compound	system	method	remark	R(N-H) in the transition-state geometry, new bond [Å]	TS bond length of the C–H bond that is cleaved [Å]	lower bound on the size of the imaginary frequency along the reaction coordinate at the TS [1/cm]
hydroxylated (101) surface of α-cristobalite SiO₂, 4.9 OH nm⁻², all single silanols	reaction O-Zr(NMe2)3* + NH2 → O-Zr(NMe2)2(NMeCH2)* + NH3 (hydrogen abstraction by a radical; following O-H* + Zr(NMe2)4 → O-Zr(NMe2)3* + HNMe2; the grafted Zr is bonded to one O and one OH of the surface), surface cell area 1.63 nm²	r2SCAN+rVV10	the starting surface has a lower form	1.63	1.16	125